First-principles data

[SevenNet-0 (machine-learned potential)] ZnPdO2 (Pmna): bulk modulus B_0 = 132 GPa
[PBE+SOC] SnTiC2 (R-3m), at 1.5 GPa: D(E) averaged from about 0.2 eV below to about 0.2 eV above E_F = 0.202 states/eV per atom, Fermi velocity averaged over the Fermi surface = 5.037 10⁵ m/s
[PBE+D3(BJ)] ordered NbS0.5Se1.5 (P-6m2) (remark: without LO-TO splitting): highest-frequency Γ mode without LO–TO splitting = 363 cm^-1
[PET-OMAD-S (machine-learned potential)] InPb (Pm-3m), on the lattice of LiPb (remark: without LO-TO splitting): highest-frequency Γ mode without LO–TO splitting = 134 cm^-1
[r2SCAN meta-GGA] BaSrHf2O6 (Imm2), at 5 GPa (remark: without LO-TO splitting): highest-frequency Γ mode without LO–TO splitting = 846 cm^-1
[DFT (PBEsol)] LaLuO3 (P21/m), +2.4% biaxial strain in the (100) plane, other dimensions held: strain energy per atom = 15.54 meV/atom, half-trace of the in-plane stress tensor (compression negative) = 7.167 GPa
[DFT (PBEsol)] CsRbSiBrI5 (Imm2), +0.8% biaxial strain in the (001) plane: strain energy per atom = 0.184 meV/atom, half-trace of the in-plane stress tensor (compression negative) = 0.115 GPa
[mBJ] SnGeSi2O8 (Immm): directional harmonic mean hole mass ⟨1/m_h*⟩⁻¹ = 1.642 m0
[DFT (PBEsol)] BiGaS3 (R3c) (remark: doubtful: the cell is unstable against strain in DFT): elastic modulus C11 = 97.43 GPa, elastic modulus C12 = 74.43 GPa, elastic modulus C13 = 31.42 GPa, elastic modulus C33 = 67.20 GPa, elastic modulus C44 = 5.24 GPa
[SevenNet-l3i5 (machine-learned potential)] Sr2CaF6 (Immm): G_Hill = 31.95 GPa, VRH Young's modulus = 83.81 GPa
[DFT (PBE)] AlAg (R-3m): D(E) averaged from about 0.2 eV below to about 0.2 eV above E_F = 0.357 states/eV per atom
[DFT (PBEsol)] TiWRu2 (P4/mmm), -4.5% biaxial strain in the (001) plane, other dimensions held: D(E) averaged from about 0.2 eV below to about 0.2 eV above E_F = 0.653 states/eV per atom, Fermi velocity averaged over the Fermi surface = 5.225 10⁵ m/s